MnNi2Al3 (110) surface (P4/mmm, tetragonal), 5.9 Å thick film / DFT-HSE06 / calculated energy gap: 0.00 eV
Y7Pt3 (P63mc), neutral Y vacancy (site 3 of 3), 40-atom cell / DFT-PBEsol / N(E) within ~0.4 eV of EF: 1.224 states/eV per atom